DFT results

| crystal | space group | case | method | result |
|---|---|---|---|---|
| Sn4AgPt2 | R-3m, No. 166 | neutral Ag-on-Pt antisite (Ag(Pt)), 28 atoms/cell | DFT-HSE06 | density of states within about 0.4 eV of the Fermi energy 0.314 states/eV per atom |
| Nb3TiS6 | P6322, No. 182 | N substituting for S (N(S)), substitution level 1/24 | DFT-HSE06 | density of states within about 0.4 eV of the Fermi energy 0.077 states/eV per atom; degree of spin polarisation around E_F 24.11 %; total spin moment per cell 3 μB; largest single-site spin moment (m_max) 0.861 μB |
| monoclinic V6C5 | C2/m, No. 12 | neutral C-site vacancy (v(C)) (site 2 of 3), 33 atoms/cell | DFT-PBEsol | density of states within about 0.4 eV of the Fermi energy 0.533 states/eV per atom |
| LaPtAs | P63/mmc | - | DFT-HSE06 | density of states within about 0.4 eV of the Fermi energy 0.235 states/eV per atom |
| Al3AgNiPt | P3m1, No. 156 | - | r²SCAN+SOC | density of states within about 0.4 eV of the Fermi energy 0.335 states/eV per atom |
| LaRhSn2 | C2/m | Sr substituting for La (14-fold site), 1 in 8 | vdW-DF-cx | density of states within about 0.4 eV of the Fermi energy 0.517 states/eV per atom |
| CoNb4As | P4/mcc, No. 124 | - | DFT-HSE06 | density of states within about 0.4 eV of the Fermi energy 0.487 states/eV per atom |
| Zn5Ni | Amm2, No. 38 | - | WC | density of states within about 0.4 eV of the Fermi energy 0.313 states/eV per atom |
| SnGaInPt3La3 | Pm, No. 6 | - | LDA (VWN) | density of states within about 0.4 eV of the Fermi energy 0.580 states/eV per atom |
| GaMn | R-3m, No. 166 | Si substituting for Ga (Si(Ga)) (site 1 of 3), substitution level 1/13 | DFT-HSE06 | density of states within about 0.4 eV of the Fermi energy 0.386 states/eV per atom; degree of spin polarisation around E_F -57.62 %; largest single-site spin moment (m_max) 3.641 μB |
| TaTi5C5 | P-1, No. 2 | neutral O interstitial (O(i)), 33 atoms/cell | PBEsol+U | density of states within about 0.4 eV of the Fermi energy 0.316 states/eV per atom |
| GaZnPdRu | F-43m, No. 216 | neutral Ru-on-Zn antisite (Ru(Zn)), 32 atoms/cell | DFT-HSE06 | density of states within about 0.4 eV of the Fermi energy 0.334 states/eV per atom |
| Ag6Sr2Ba | P6/mmm, No. 191 | neutral Ag interstitial (Ag(i)), 27 atoms/cell | optB88-vdW | density of states within about 0.4 eV of the Fermi energy 0.392 states/eV per atom |
| NiPtY2C | P4/mmm, No. 123 | Au substituting for Ni (Au(Ni)), substitution level 1/6 | DFT-HSE06 | density of states within about 0.4 eV of the Fermi energy 0.370 states/eV per atom |
| Ti3Te | Pm-3n, No. 223 | neutral Ti-site vacancy (V(Ti)), 32 atoms/cell | DFT-HSE06 | density of states within about 0.4 eV of the Fermi energy 0.925 states/eV per atom |
| Ta5CN4 | P-6m2, No. 187 | W substituting for Ta (W(Ta)) (site 3 of 3), dopant: W, 20% | DFT-HSE06 | density of states within about 0.4 eV of the Fermi energy 0.190 states/eV per atom |